Relaxed structures from a DFT study of interstitial Mo at the perfect screw dislocation in Si (Fd-3m)

They can include metastable forms and reference structures, such as a clean host or a free molecule. Learned potentials proposed many of the starting structures, and made any amorphous part.

The defect in the dipole's cell (MoSi576), relaxed in r2SCAN:
577
Lattice="20.3435 -18.8596 1.9249 19.8426 18.8596 -1.9245 0 0 15.3992" pbc="T T T"
Si 28.889 9.809 -0.926
Si 13.272 9.004 -0.763
Si 13.274 6.639 -0.665
Si 26.628 6.766 -0.671
Si 26.644 9.102 -0.693
Si 15.491 9.808 -0.603
Si 15.481 12.177 -0.607
Si 24.415 13.006 -0.57
Si 17.763 5.873 -0.47
Si 24.421 5.938 -0.49
Si 19.973 9.038 -0.502
Si 22.195 9.843 -0.527
Si 22.191 12.201 -0.491
Si 17.712 12.947 -0.486
Si 19.981 6.681 -0.443
Si 17.691 15.302 -0.373
Si 22.212 2.767 -0.258
Si 17.791 3.519 -0.315
Si 24.415 3.585 -0.333
Si 19.908 16.107 -0.321
Si 19.838 18.459 -0.085
Si 15.74 0.362 -0.025
Si 22.232 0.416 0.001
Si 39.036 0.392 -0.039
Si 13.574 -0.455 0.051
Si 26.667 -0.362 0.082
Si 5.603 0.438 0.077
Si 24.642 -3.505 0.39
Si 13.505 -2.815 0.364
Si 28.774 0.586 0.404
Si 5.492 2.783 0.355
Si 34.539 3.501 0.419
Si 26.864 -2.694 0.526
Si 11.32 -3.705 0.649
Si 32.325 2.687 0.612
Si 7.721 3.509 0.601
Si 11.307 -6.025 0.73
Si 7.713 5.884 0.691
Si 29.149 -6.657 0.799
Si 29.996 6.72 0.94
Si 9.926 9.019 0.937
Si 9.927 6.655 1.029
Si 30.014 9.064 0.974
Si 9.056 -6.691 1.057
Si 31.369 -5.88 1.091
Si 31.374 -3.509 1.122
Si 12.163 9.763 1.135
Si 27.748 6.031 1.231
Si 12.203 2.68 1.341
Si 27.732 3.713 1.332
Si 14.405 5.854 1.311
Si 16.619 9.012 1.341
Si 25.539 9.864 1.276
Si 25.542 12.224 1.317
Si 14.383 12.917 1.329
Si 33.6 -2.762 1.434
Si 6.768 -2.671 1.381
Si 16.628 6.653 1.417
Si 23.316 6.714 1.444
Si 23.313 9.071 1.391
Si 18.842 9.81 1.413
Si 18.834 12.166 1.438
Si 4.548 -3.49 1.494
Si 14.421 3.493 1.478
Si 21.097 5.907 1.5
Si 21.055 12.967 1.45
Si 10.291 -0.552 1.604
Si 25.555 2.802 1.587
Si 21.029 15.322 1.578
Si 18.907 2.736 1.654
Si 21.115 3.551 1.651
Si 33.603 -0.418 1.767
Si 2.191 0.414 1.887
Si 12.408 0.355 1.883
Si 18.973 0.387 1.937
Si 25.504 0.443 1.915
Si 35.793 0.374 1.894
Si 16.772 -0.431 1.971
Si 23.337 -0.379 1.954
Si 6.682 -0.344 2.024
Si 19.166 -16.121 2.181
Si 21.376 -15.306 2.201
Si 21.279 -3.54 2.211
Si 16.83 -2.785 2.191
Si 21.353 -12.951 2.334
Si 19.09 -6.698 2.34
Si 21.308 -5.894 2.345
Si 14.619 -3.589 2.296
Si 23.49 -2.724 2.255
Si 35.677 2.711 2.28
Si 4.365 3.57 2.281
Si 16.895 -12.209 2.387
Si 23.571 -12.149 2.405
Si 16.882 -9.854 2.435
Si 23.568 -9.791 2.434
Si 19.103 -9.053 2.385
Si 14.632 -5.943 2.43
Si 14.673 -13.004 2.496
Si 25.791 -6.629 2.496
Si 28.041 -3.491 2.546
Si 10.158 -2.776 2.517
Si 12.414 -9.083 2.65
Si 25.788 -8.984 2.563
Si 12.417 -6.737 2.646
Si 8.814 2.865 2.649
Si 28.027 -5.859 2.666
Si 31.159 3.499 2.657
Si 31.156 5.86 2.762
Si 8.714 0.559 2.929
Si 28.784 0.593 2.865
Si 32.515 -6.749 3.016
Si 11.057 5.849 3.024
Si 28.89 9.836 2.954
Si 7.938 -5.873 3.053
Si 30.277 -2.782 3.067
Si 13.281 8.983 3.11
Si 7.95 -3.503 3.16
Si 28.908 2.892 3.163
Si 11.06 3.483 3.175
Si 13.284 6.628 3.2
Si 26.658 6.724 3.218
Si 26.658 9.081 3.181
Si 34.725 -3.586 3.349
Si 19.963 9.038 3.347
Si 15.507 9.767 3.256
Si 22.186 9.841 3.324
Si 15.51 12.116 3.259
Si 24.405 13.002 3.276
Si 17.748 5.877 3.378
Si 24.437 5.933 3.367
Si 19.969 6.682 3.406
Si 22.182 12.198 3.358
Si 17.723 12.933 3.374
Si 36.939 -2.788 3.506
Si 3.397 -2.722 3.472
Si 15.555 2.705 3.471
Si 17.769 3.519 3.531
Si 24.458 3.578 3.514
Si 17.709 15.288 3.495
Si 19.918 16.102 3.54
Si 22.247 2.766 3.594
Si 3.24 -0.382 3.804
Si 36.933 -0.437 3.762
Si 26.773 -0.329 3.788
Si 15.599 0.361 3.84
Si 32.557 0.373 3.782
Si 39.123 0.384 3.824
Si 19.86 18.451 3.817
Si 13.377 -0.458 3.937
Si 20.113 -0.401 3.882
Si 5.407 0.429 3.891
Si 22.31 0.417 3.875
Si 30.453 -0.58 3.982
Si 22.5 -16.097 4.098
Si 18.047 -15.338 4.145
Si 17.95 -3.57 4.13
Si 20.161 -2.755 4.107
Si 24.641 -3.49 4.232
Si 13.491 -2.804 4.216
Si 5.473 2.788 4.208
Si 18.018 -12.984 4.288
Si 24.69 -12.936 4.331
Si 20.236 -12.178 4.271
Si 20.225 -9.822 4.311
Si 22.447 -9.018 4.346
Si 15.757 -6.726 4.342
Si 22.439 -6.66 4.293
Si 17.974 -5.924 4.26
Si 26.863 -2.671 4.339
Si 34.536 3.483 4.274
Si 15.761 -9.082 4.378
Si 24.661 -5.853 4.379
Si 13.544 -12.236 4.469
Si 26.911 -12.154 4.495
Si 13.542 -9.885 4.525
Si 26.91 -9.8 4.502
Si 11.26 -3.527 4.467
Si 32.325 2.662 4.463
Si 7.657 3.68 4.489
Si 29.145 -6.692 4.648
Si 11.266 -5.901 4.572
Si 7.668 5.999 4.558
Si 29.139 -9.048 4.734
Si 30.031 6.631 4.765
Si 9.925 9.02 4.792
Si 30.026 8.999 4.811
Si 9.05 -6.663 4.931
Si 31.406 -6.043 4.924
Si 31.431 -3.729 4.931
Si 9.919 6.664 4.877
Si 12.163 9.749 5.009
Si 27.808 5.882 5.094
Si 25.528 9.872 5.119
Si 6.776 -2.704 5.204
Si 12.211 2.649 5.224
Si 27.832 3.507 5.212
Si 14.403 5.839 5.178
Si 16.622 9.002 5.212
Si 23.309 9.066 5.239
Si 25.528 12.226 5.168
Si 14.396 12.865 5.174
Si 4.55 -3.502 5.336
Si 33.612 -2.835 5.285
Si 14.428 3.475 5.343
Si 21.093 5.906 5.344
Si 16.626 6.644 5.28
Si 23.313 6.708 5.29
Si 18.845 9.805 5.271
Si 18.843 12.162 5.298
Si 21.063 12.97 5.306
Si 25.597 2.781 5.44
Si 21.044 15.326 5.435
Si 8.691 0.53 5.451
Si 18.901 2.737 5.491
Si 21.112 3.55 5.484
Si 33.715 -0.481 5.604
Si 6.572 -0.377 5.729
Si 18.975 0.385 5.749
Si 35.866 0.352 5.735
Si 16.783 -0.434 5.766
Si 23.495 -0.371 5.808
Si 2.215 0.411 5.8
Si 25.735 0.442 5.759
Si 12.297 0.324 5.881
Si 19.179 -16.128 6.028
Si 21.386 -15.316 6.048
Si 16.825 -2.786 6.031
Si 14.615 -3.597 6.142
Si 21.288 -3.532 6.06
Si 23.503 -2.72 6.104
Si 35.696 2.686 6.117
Si 4.358 3.567 6.14
Si 21.358 -12.961 6.183
Si 16.89 -12.215 6.24
Si 19.102 -9.053 6.237
Si 19.093 -6.697 6.194
Si 21.313 -5.889 6.196
Si 23.576 -12.159 6.255
Si 16.881 -9.858 6.288
Si 23.565 -9.804 6.283
Si 25.782 -6.664 6.337
Si 14.632 -5.953 6.271
Si 14.669 -13.02 6.351
Si 25.791 -9.024 6.406
Si 12.409 -6.737 6.449
Si 28.005 -3.518 6.357
Si 30.454 -0.647 6.42
Si 8.821 2.754 6.357
Si 12.409 -9.095 6.472
Si 28.006 -5.883 6.503
Si 10.164 -2.886 6.513
Si 31.165 3.427 6.561
Si 31.158 5.807 6.631
Si 30.276 -2.938 6.762
Si 10.264 -0.579 6.786
Si 28.899 9.783 6.793
Si 32.516 -6.771 6.902
Si 7.918 -5.87 6.921
Si 11.039 5.85 6.871
Si 7.917 -3.502 7.045
Si 11.027 3.482 6.999
Si 26.659 6.716 7.014
Si 13.277 8.979 6.978
Si 26.655 9.066 6.999
Si 28.961 2.698 7.142
Si 13.274 6.621 7.057
Si 15.501 9.774 7.121
Si 15.503 12.13 7.135
Si 24.411 13.01 7.134
Si 34.749 -3.657 7.181
Si 17.759 5.878 7.234
Si 24.44 5.918 7.205
Si 19.97 9.039 7.202
Si 22.192 9.844 7.175
Si 22.188 12.202 7.213
Si 17.723 12.931 7.229
Si 3.418 -2.72 7.321
Si 15.577 2.706 7.33
Si 24.443 3.56 7.342
Si 19.978 6.682 7.258
Si 36.937 -2.801 7.363
Si 22.232 2.76 7.425
Si 17.787 3.523 7.385
Si 17.708 15.285 7.352
Si 19.918 16.102 7.39
Si 32.443 0.198 7.527
Si 36.899 -0.452 7.647
Si 19.858 18.454 7.643
Si 3.382 -0.377 7.677
Si 20.094 -0.406 7.705
Si 15.733 0.363 7.675
Si 22.309 0.408 7.676
Si 39.08 0.376 7.689
Si 13.569 -0.456 7.751
Si 26.794 -0.374 7.8
Si 5.605 0.439 7.78
Si 29.01 0.404 7.866
Si 22.489 -16.097 7.965
Si 18.056 -15.346 7.991
Si 17.944 -3.568 7.977
Si 20.157 -2.758 7.953
Si 18.019 -12.993 8.135
Si 20.235 -12.185 8.117
Si 22.434 -6.67 8.142
Si 17.965 -5.926 8.11
Si 24.631 -3.514 8.072
Si 13.503 -2.816 8.066
Si 5.49 2.784 8.057
Si 34.547 3.438 8.113
Si 24.688 -12.938 8.192
Si 20.223 -9.83 8.159
Si 15.753 -9.091 8.229
Si 22.443 -9.026 8.194
Si 15.746 -6.732 8.193
Si 24.656 -5.87 8.222
Si 26.848 -2.716 8.191
Si 13.533 -12.245 8.321
Si 32.375 2.506 8.311
Si 7.72 3.51 8.304
Si 26.902 -12.138 8.395
Si 13.526 -9.879 8.373
Si 26.9 -9.791 8.38
Si 11.305 -6.028 8.434
Si 11.318 -3.708 8.351
Si 7.711 5.886 8.394
Si 29.125 -6.69 8.496
Si 29.132 -9.047 8.588
Si 30.037 6.59 8.636
Si 9.921 9.024 8.644
Si 9.924 6.659 8.735
Si 30.031 8.973 8.673
Si 9.059 -6.708 8.769
Si 31.364 -5.989 8.77
Si 31.366 -3.656 8.76
Si 27.771 5.955 8.917
Si 12.152 9.781 8.859
Si 12.203 2.679 9.045
Si 27.733 3.626 8.983
Si 14.406 5.85 9.029
Si 25.542 9.851 8.96
Si 25.544 12.214 9.009
Si 14.379 12.911 9.049
Si 33.604 -2.961 9.087
Si 6.766 -2.667 9.084
Si 16.628 6.649 9.131
Si 23.321 6.703 9.132
Si 16.622 9.006 9.068
Si 23.316 9.061 9.085
Si 18.845 9.806 9.122
Si 4.547 -3.487 9.199
Si 14.422 3.49 9.187
Si 21.101 5.9 9.192
Si 18.838 12.161 9.153
Si 21.056 12.967 9.157
Si 10.288 -0.552 9.306
Si 18.911 2.732 9.345
Si 25.551 2.772 9.275
Si 21.122 3.543 9.334
Si 21.033 15.321 9.289
Si 33.533 -0.692 9.461
Si 23.393 -0.388 9.649
Si 35.702 0.294 9.576
Si 2.204 0.416 9.601
Si 12.406 0.355 9.584
Si 18.986 0.381 9.615
Si 25.584 0.421 9.624
Si 16.779 -0.436 9.658
Si 6.684 -0.34 9.728
Si 19.153 -16.135 9.893
Si 21.365 -15.313 9.908
Si 21.282 -3.545 9.909
Si 16.83 -2.791 9.889
Si 21.347 -12.958 10.037
Si 19.087 -6.708 10.04
Si 21.306 -5.901 10.045
Si 14.618 -3.598 9.995
Si 23.498 -2.736 9.951
Si 30.232 -0.251 9.972
Si 35.629 2.646 9.998
Si 4.367 3.578 9.983
Si 16.883 -12.238 10.088
Si 23.566 -12.153 10.106
Si 16.873 -9.877 10.136
Si 23.564 -9.795 10.135
Si 19.095 -9.066 10.085
Si 14.628 -5.955 10.128
Si 14.663 -13.055 10.189
Si 25.782 -6.63 10.193
Si 28.002 -3.48 10.191
Si 10.155 -2.776 10.217
Si 12.409 -9.109 10.345
Si 25.782 -8.985 10.261
Si 12.413 -6.757 10.344
Si 8.816 2.869 10.35
Si 28.011 -5.848 10.356
Si 31.043 3.267 10.434
Si 30.198 -2.617 10.466
Si 31.179 5.699 10.489
Si 8.715 0.563 10.632
Si 28.893 9.814 10.628
Si 32.496 -6.722 10.745
Si 11.058 5.855 10.727
Si 7.936 -5.874 10.75
Si 13.273 9.008 10.825
Si 7.949 -3.503 10.86
Mo 32.305 0.965 10.856
Si 28.757 2.91 10.932
Si 11.062 3.487 10.876
Si 13.281 6.644 10.91
Si 26.658 6.709 10.889
Si 26.659 9.066 10.86
Si 19.969 9.032 11.048
Si 15.5 9.788 10.973
Si 22.191 9.837 11.02
Si 15.493 12.146 10.987
Si 24.409 12.999 10.969
Si 34.708 -3.595 11.076
Si 17.754 5.869 11.08
Si 24.435 5.924 11.057
Si 19.974 6.675 11.103
Si 22.188 12.194 11.057
Si 17.715 12.942 11.079
Si 36.923 -2.789 11.209
Si 3.399 -2.719 11.178
Si 15.562 2.697 11.17
Si 17.777 3.512 11.229
Si 24.445 3.569 11.198
Si 17.695 15.298 11.199
Si 19.908 16.106 11.243
Si 22.236 2.76 11.283
Si 28.627 0.655 11.411
Si 3.249 -0.378 11.514
Si 36.88 -0.434 11.463
Si 15.605 0.354 11.532
Si 22.3 0.409 11.548
Si 39.087 0.38 11.523
Si 19.843 18.456 11.511
Si 13.381 -0.462 11.632
Si 20.106 -0.41 11.563
Si 5.414 0.437 11.596
Si 26.596 -0.391 11.652
Si 22.501 -16.094 11.802
Si 17.949 -3.578 11.828
Si 20.161 -2.763 11.805
Si 18.01 -15.374 11.862
Si 24.632 -3.512 11.937
Si 13.49 -2.808 11.912
Si 5.479 2.797 11.907
Si 18 -13.011 11.992
Si 24.695 -12.926 12.032
Si 20.221 -12.195 11.973
Si 20.215 -9.836 12.011
Si 22.438 -9.029 12.047
Si 15.749 -6.743 12.039
Si 22.429 -6.672 11.995
Si 17.968 -5.935 11.959
Si 34.505 3.499 12.01
Si 15.748 -9.104 12.076
Si 24.65 -5.868 12.083
Si 26.857 -2.715 12.052
Si 13.531 -12.283 12.16
Si 26.917 -12.136 12.196
Si 13.527 -9.919 12.221
Si 26.919 -9.776 12.202
Si 11.259 -3.533 12.164
Si 7.663 3.692 12.187
Si 29.146 -6.633 12.338
Si 11.265 -5.908 12.266
Si 7.675 6.014 12.256
Si 29.146 -9.003 12.432
Si 32.253 2.795 12.441
Si 30.01 6.625 12.442
Si 31.351 -3.425 12.514
Si 30.626 0.479 12.488
Si 30.018 8.995 12.489
Si 9.929 9.053 12.483
Si 9.052 -6.679 12.616
Si 31.36 -5.818 12.572
Si 9.926 6.689 12.573
Si 12.144 9.852 12.687
Si 27.765 5.943 12.812
Si 25.53 9.869 12.805
Si 6.777 -2.699 12.901
Si 33.549 -2.602 12.892
Si 12.215 2.648 12.921
Si 27.716 3.599 12.945
Si 14.408 5.835 12.872
Si 16.624 9.003 12.911
Si 23.311 9.065 12.934
Si 25.531 12.223 12.859
Si 14.352 13.004 12.856
Si 4.554 -3.504 13.034
Si 33.446 -0.179 12.965
Si 14.433 3.471 13.04
Si 21.094 5.903 13.04
Si 16.63 6.643 12.979
Si 23.311 6.708 12.981
Si 18.848 9.806 12.968
Si 18.843 12.164 12.994
Si 21.064 12.97 13.002
Si 21.043 15.327 13.13
Si 8.696 0.534 13.151
Si 18.903 2.732 13.19
Si 25.522 2.791 13.16
Si 21.113 3.548 13.183
Si 6.578 -0.373 13.429
Si 18.971 0.38 13.438
Si 35.716 0.391 13.377
Si 16.78 -0.439 13.459
Si 23.371 -0.381 13.535
Si 2.205 0.414 13.497
Si 25.551 0.448 13.525
Si 12.304 0.323 13.578
Si 19.174 -16.132 13.734
Si 21.383 -15.316 13.749
Si 16.824 -2.79 13.728
Si 14.614 -3.6 13.838
Si 21.283 -3.54 13.764
Si 23.498 -2.727 13.813
Si 35.693 2.715 13.836
Si 4.364 3.574 13.838
Si 21.359 -12.96 13.883
Si 16.887 -12.213 13.941
Si 19.098 -9.055 13.937
Si 19.088 -6.7 13.894
Si 21.307 -5.895 13.898
Si 23.578 -12.153 13.954
Si 16.877 -9.857 13.987
Si 23.571 -9.796 13.984
Si 25.794 -6.641 14.043
Si 14.629 -5.956 13.967
Si 14.661 -13.001 14.055
Si 25.799 -9.006 14.108
Si 12.407 -6.741 14.142
Si 28.021 -3.47 14.085
Si 8.825 2.759 14.054
Si 12.403 -9.101 14.163
Si 28.022 -5.843 14.213
Si 10.166 -2.886 14.208
Si 31.058 3.616 14.338
Si 31.119 5.951 14.361
Si 30.278 -2.78 14.484
Si 10.27 -0.579 14.482
Si 32.472 -6.627 14.565
Si 7.92 -5.869 14.605
Si 11.043 5.858 14.562
Si 7.919 -3.502 14.736
Si 30.509 -0.459 14.669
Si 11.032 3.487 14.693
Si 34.661 -3.477 14.846
Si 28.861 2.798 14.853
Si 36.901 -2.759 15.045
Si 3.418 -2.722 15.018
Si 15.581 2.703 15.028
Si 32.584 0.421 15.244
Si 36.828 -0.411 15.29
Si 3.379 -0.378 15.37
Si 20.044 -0.406 15.417
Si 22.496 -16.093 15.661
Si 18.055 -15.33 15.69
Si 17.94 -3.567 15.677
Si 20.15 -2.757 15.654
Si 18.022 -12.979 15.835
Si 20.239 -12.177 15.816
Si 22.438 -6.664 15.843
Si 17.964 -5.922 15.809
Si 24.695 -12.93 15.89
Si 20.227 -9.823 15.858
Si 15.755 -9.077 15.928
Si 22.447 -9.02 15.894
Si 15.746 -6.723 15.892
Si 24.66 -5.862 15.928
Si 13.529 -12.211 16.028
Si 26.909 -12.125 16.093
Si 13.527 -9.852 16.072
Si 26.913 -9.774 16.08
Si 29.147 -9.022 16.287
